Computed values

Task: estimate the DFT (PBEsol) result for SeSr4Te3 (Cmmm).
Answer: heat of formation -1.80 eV per atom

Task: estimate the DFT (PBEsol) result for the (001) surface plane of TaNi6Cu5 intermetallic (P2/m) (6.1 Å slab).
Answer: surface formation energy 1.92 J m-2

Q: What does r2SCAN+SOC give for the (001) surface of Nb2W8Mo (C2/m) (13.7 Å film) (remark: doubtful: it includes the strain energy of another functional's geometry)?
A: The surface formation energy is 3.77 J m-2.

Q: What does r2SCAN meta-GGA give for the (11-20) surface of delta-Pd2Al3 (P-3m1) (4.2 Å film)?
A: The electron work function is 4.70 eV.

Task: estimate the r2SCAN meta-GGA result for In substituting for Nb in rock-salt NbC (Fm-3m) (1 in 16).
Answer: energy of substitution 5.20 eV

Q: What does HSE06 hybrid DFT give for the (110) surface plane of AuCu4 intermetallic (I4/mmm) (5.8 Å slab) (remark: doubtful: it includes the strain energy of another functional's geometry)?
A: The surface formation energy is 1.23 J m-2.
Experiment gives Cu0.8Au0.2 (alloy) a mean surface energy of 1.16 J/m² (1123 K).

Task: estimate the HISS result for the (10-10) surface plane of Cu5In intermetallic (P-62m) (15.9 Å slab) (remark: doubtful: it includes the strain energy of another functional's geometry).
Answer: surface formation energy 1.46 J m-2

Task: estimate the DFT (PBEsol) result for a neutral Pt-on-Zr antisite defect (Pt_Zr) in MgZrPtPd intermetallic (F-43m) (supercell of 32 atoms).
Answer: DOS within ~0.4 eV of E_F 0.568 states/eV per atom

Q: What does DFT-LDA give for Co2NiSi3 (cobalt nickel silicide) (P-3m1) (remark: doubtful: it includes the strain energy of another functional's geometry)?
A: The heat of formation is -0.52 eV per atom.

Q: What does SevenNet-0 (machine-learned potential) give for a neutral Pt vacancy (V_Pt) (site 3 of 3) in HfPt3Se6Te2 (P3m1) (36-atom host supercell, chemical potentials taken from the elemental phases) (remark: doubtful: it includes the strain energy of another functional's geometry)?
A: The formation energy is 1.67 eV.

Q: What does DFT-LDA give for I substituting for Se (I_Se) (5-fold site) in BaSe3 (barium selenide) (Cmcm) (1/24 substitution) (remark: doubtful: it includes the strain energy of another functional's geometry)?
A: The energy of substitution is -0.93 eV.

Q: What does r2SCAN-L give for Fe4Al3 intermetallic (I4/mmm) (remark: doubtful: it includes the strain energy of another functional's geometry)?
A: The heat of formation is -0.25 eV per atom.

Q: What does vdW-DF3-opt2 give for a (11-20)-oriented CaGeO3 surface (R-3) (5.2 Å slab)?
A: The EA is 3.35 eV.

Task: estimate the DFT (PBEsol) result for GeSi4Sn (P-3m1).
Answer: DOS within ~0.4 eV of E_F 0.147 states/eV per atom

Task: estimate the PET-OMat-S (machine-learned potential) result for Fe5Co3PtNi intermetallic (P4mm).
Answer: lowest zone-center optical phonon frequency (negative if imaginary) 59.47 cm-1

Q: What does DFT (PBEsol) give for chalcopyrite BCuS2?
A: The G_H is 67.34 GPa, the Young's modulus (Voigt–Reuss–Hill average) is 171.8 GPa, the elastic modulus C11 is 191.1 GPa, the elastic modulus C12 is 98.73 GPa, the elastic modulus C13 is 97.28 GPa and the elastic modulus C33 is 180.2 GPa.